First-principles data

Q: What does PBEsol ΔSCF on r2SCAN+rVV10 geometries give for a surface F atom (bonded to Hf, and to Zr of the adsorbate; 0.1 Å below the adsorbate-free surface's top heavy atom) beside intact adsorbed ZrCl4 on HfO2(-111) (monoclinic, fluorinated, F coverage 18.3 nm⁻²) (coverage 0.76 per nm²) (remark: its lab check passed, but had no case like this; the surface is metastable, as it has a lower form; partly dissociated, with a bond stretched by over 18%)?
A: The F 1s binding energy (referenced to the vacuum level of the adsorbate-free surface, calibrated to one measured line) is 692.26 eV.